Simulation summary

Task: estimate the r2SCAN result for C₃NNbW₃ (Pmm2).
Answer: electrical resistivity of a square nanowire 8 nm wide at room temperature (r2SCAN) 43.5 uOhm cm